Calculations on monoclinic Zr2Co2Ga [C2/m] with PBEsol+DMFT yield a maximum long-time d-shell magnetic moment in the paramagnetic phase of 0.152 μB, a maximum equal-time d-shell moment of 1.438 μB and a mass enhancement factor of 1.180.